β-Si3N4(0001) with 6.0 NH2 and 6.0 NH per nm², surface N atom (bonded to H and Si, and to Si of the adsorbate; 0.1 Å below the adsorbate-free surface's top heavy atom) beside the adsorbed product of the step N-H* + N-SiHCl2* → (N)2SiHCl* + HCl (earlier: SiHCl3 binds at N-H and loses Cl as HCl), coverage 0.67 per nm² | r2SCAN on r2SCAN+rVV10 geometries (remark: the product may have lower forms) | ground-state Bader charge of N: -1.99 e | final-state partial charge on N from Bader analysis, including the charge of the core hole: -1.58 e
bare, unpassivated (10-10) AlN, N atom (in C6H18HfN3; bonded to 2 C and Hf) of the adsorbed product of the step Hf(NMe2)4 → Hf(NMe2)3* + NMe2*, surface coverage 1.08 nm⁻² | r2SCAN on r2SCAN+rVV10 geometries (remark: the product may have lower forms) | ground-state Bader charge of N: -1.28 e | final-state partial charge on N from Bader analysis, including the charge of the core hole: -1.20 e | Bader electron gain ΔN of the adsorbate in response to core ionization (overestimates the transferred charge): 0.27